DFT results

We ran r²SCAN on In diffusion by exchange with a vacancy in ruthenium aluminide in Pm3̄m (Ru-site substitutional–vacancy pair, vacancy also on the Ru site) and found that its Bader charge of In (at the transition state) is -0.29 e, its magnetic moment of In (at the transition state) is 0 μB, its relaxation volume (at the transition state) is 10.5 Å³, its shortest In-Al distance (at the transition state) is 2.74 Å and its shortest In-Ru distance (at the transition state) is 2.85 Å.